formula, system, method, remark, net Rh GPC at 300 °C [atoms/nm²], net Rh GPC at 400 °C [atoms/nm²]
"rhodium deposition on rhodium (211) via thermal ALD half-cycles of Rh(acac)(1,5-cod) and HCOOH", "doses: 10 Pa for 2 s then 100 Pa for 10 s, with 5 s purges, acac: acetylacetonate, cod: 1,5-cyclooctadiene", a mean-field microkinetic model on RPBE//rev-vdW-DF2 (worse than guessing on published processes), "this model missed its lab check; every site acts as a step edge in the model; the precursor already loosens a ligand as it lands; the model has no sink for the precursor's carbon, so any that stays limits growth; self-limited growth", 0.27, 0.34